Calculations on the Vac_Mo^{×} defect (site 1 of 4) in V3Mo5N8 (P2/m) (32-atom cell, μi = μi(pure element)) with DFT-r2SCAN yield a formation energy of 2.75 eV.